monoclinic RbTlP (C2/m) / DFT (PBEsol) / bulk modulus B0: 26 GPa
trigonal Mg₂SnTe₃ (P-3m1) / hybrid DFT (HSE06) / bulk modulus B0: 48 GPa
rhombohedral ordered In₀.₅Ga₀.₅P₀.₂₅Sb₀.₇₅ (R-3m) / DFT (PBEsol) / bulk modulus B0: 65 GPa
trigonal InGeS₃ (P-31m) / PET-OMAD-S+D3(BJ) (machine-learned potential) / bulk modulus B0: 44 GPa
hexagonal VAu₂ (P6/mmm), using the NbAu₂ cell parameters / DFT (PBEsol) (remark: doubtful: a missing or small moment may come from starting with too little spin, or none) / bulk modulus B0: 143 GPa
tetragonal PtPd₂Sn (P4/mmm) / PET-MAD-S 1.6 (machine-learned potential) / bulk modulus B0: 146 GPa
orthorhombic Nb₅CrMn₆ (Immm) / MACE-MPA-0 (machine-learned potential) / bulk modulus B0: 210 GPa
orthorhombic InGa₃PBi₃ (Pmm2) / PET-MAD-S 1.6 (machine-learned potential) / bulk modulus B0: 43 GPa